| formula | case | functional | remark | result |
|---|---|---|---|---|
| gaseous [MoF4]2 | - | ωB97M(2)//PBE0-D3(BJ) | a ground state's spin is unsure | energy of the broken-symmetry singlet relative to the quintet 0.8 kJ/mol |
| pair of neutral N and Ga atoms in vacuum | pair energy minus the sum of the isolated-atom energies, lowest state found | scalar-relativistic MP2 | not checked against measurements | interaction energy ΔE_int at 1.5 Å 0.074 eV; interaction energy ΔE_int at 1.6 Å -0.963 eV |